First-principles data

single Cu adatom on Cu(111) with a 3:1 Cu:Sb mixed surface layer / r2SCAN+rVV10 (remark: the added element's arrangement is assumed) / shortest adatom–Cu bond length at the saddle point of the hop with the lowest activation energy: 2.25 angstrom / saddle-point height over the outermost atom of the clean surface, lowest-energy hopping path: 1.25 angstrom / q_Bader(TS), lowest-barrier hop: 0.13 e / abs(μ_spin) on the adatom (Hirshfeld, easiest-hop saddle): 0.00 μB